rVV10 gives Re3S4SeTe [Cm, #8] a density of states N(E) averaged over approximately E_F ± 0.4 eV of 0.473 states/eV per atom.
LDA gives LiCo6P4 [P-6m2, #187] a density of states N(E) averaged over approximately E_F ± 0.4 eV of 0.548 states/eV per atom.
r2SCAN predicts that CsCl-type NiIn has a density of states N(E) averaged over approximately E_F ± 0.4 eV of 0.470 states/eV per atom and a maximum zone-centre phonon frequency ω_max of the modelled cell of 203.6 1/cm.
LDA predicts that V2Pt2S6TeSe [Cm] has a density of states N(E) averaged over approximately E_F ± 0.4 eV of 0.500 states/eV per atom, a near-E_F spin polarization of 40.36 % and a maximum local spin moment of 1.008 Bohr magnetons.
SOGGA gives TiRu [P4/mmm, #123] a density of states N(E) averaged over approximately E_F ± 0.4 eV of 0.276 states/eV per atom.
r2SCAN+SOC predicts that Ti5S2Se6Te2 [P3m1, #156] (ε_biax = +1% in the (0001) plane) has a density of states N(E) averaged over approximately E_F ± 0.4 eV of 0.393 states/eV per atom.
LDA gives SnPt3Se8 [C2/m, #12] a density of states N(E) averaged over approximately E_F ± 0.4 eV of 0.171 states/eV per atom.
LDA predicts that CoCuPt8 [Cmmm, #65] has a density of states N(E) averaged over approximately E_F ± 0.4 eV of 1.462 states/eV per atom, a near-E_F spin polarization of -14.81 % and a maximum local spin moment of 1.772 Bohr magnetons.
r2SCAN predicts that Mg6IrRh2Cu3 [C2/m, #12] has a density of states N(E) averaged over approximately E_F ± 0.4 eV of 0.319 states/eV per atom.
WC gives CdCu2O3 [Pmmn, #59] a density of states N(E) averaged over approximately E_F ± 0.4 eV of 0.294 states/eV per atom.
PBEsol gives Ir6Zn3Al2Ga [Immm, #71] ([001]–[010] shear strain: +3.6%) a density of states N(E) averaged over approximately E_F ± 0.4 eV of 0.313 states/eV per atom, an energy relative to the unstrained structure of 7.295 meV per atom and a τ of 4.833 GPa.
BEEF-vdW gives Pd2Si [P4/nmm] a density of states N(E) averaged over approximately E_F ± 0.4 eV of 0.200 states/eV per atom.
LDA predicts that GeSe [Cmc21, #36] has a density of states N(E) averaged over approximately E_F ± 0.4 eV of 0.124 states/eV per atom.
HSE06 predicts that Ca2IrPdZn [Cm, #8] has a density of states N(E) averaged over approximately E_F ± 0.4 eV of 0.286 states/eV per atom.
r2SCAN predicts that Al2Nb4MoW5 [Cm, #8] has a density of states N(E) averaged over approximately E_F ± 0.4 eV of 0.685 states/eV per atom, a Hill-averaged shear modulus G_H of 68.55 GPa, a Hill Young's modulus E_H of 186.6 GPa, a maximum zone-centre phonon frequency ω_max of the modelled cell of 334.6 1/cm, a formation energy referenced to the Cmmm phases of AlNb2Mo3 and AlNb2W3 of 4.822 meV per atom and a polycrystalline Poisson's ratio ν (Hill average) of 0.361.
LDA predicts that Mg4RhNi [I422, #97] has a density of states N(E) averaged over approximately E_F ± 0.4 eV of 0.442 states/eV per atom.
BEEF-vdW predicts that ordered Mo1.5W1.5Pt [C2, #5] has a density of states N(E) averaged over approximately E_F ± 0.4 eV of 0.830 states/eV per atom and a formation energy referenced to the P2/m phases of Mo3Pt and W3Pt of -0.544 meV per atom.
BEEF-vdW predicts that Ba6Na2CdIn3 [Immm, #71] has a density of states N(E) averaged over approximately E_F ± 0.4 eV of 0.918 states/eV per atom.
r2SCAN+rVV10 predicts that TaVPd2 [P4mm, #99] has a density of states N(E) averaged over approximately E_F ± 0.4 eV of 0.798 states/eV per atom and a formation energy referenced to the P4/nmm phases of TaPd and VPd of 11.25 meV per atom.
SCAN+rVV10 predicts that BaYLiAg [I4/mmm] has a density of states N(E) averaged over approximately E_F ± 0.4 eV of 0.906 states/eV per atom.
PBEsol gives paramontroseite VO2 [Pnma, #62] (ε_biax = +2% in the (001) plane) a density of states N(E) averaged over approximately E_F ± 0.4 eV of 0.557 states/eV per atom, a near-E_F spin polarization of 89.52 %, a maximum local spin moment of 0.854 Bohr magnetons, an energy relative to the unstrained structure of 5.676 meV per atom and a half-trace of the in-plane stress tensor (compression negative) of 4.247 GPa.
r2SCAN gives Sr3CaNi4C4 [I-42m, #121] a density of states N(E) averaged over approximately E_F ± 0.4 eV of 0.418 states/eV per atom, a maximum zone-centre phonon frequency ω_max of the modelled cell of 774.5 1/cm and a formation energy referenced to the P42/mmc phases of CaNiC and SrNiC of 5.421 meV per atom.
HSE06 gives Ba2Ga3Si [P6/mmm, #191] a density of states N(E) averaged over approximately E_F ± 0.4 eV of 0.363 states/eV per atom, a maximum zone-centre phonon frequency ω_max of the modelled cell of 319.9 1/cm and a formation energy referenced to the P-3m1 phases of BaSi2 and BaGa2 of -44.45 meV per atom.
SCAN gives YHfB4 [P6/mmm, #191] (2/2 superlattice) a density of states N(E) averaged over approximately E_F ± 0.4 eV of 0.210 states/eV per atom.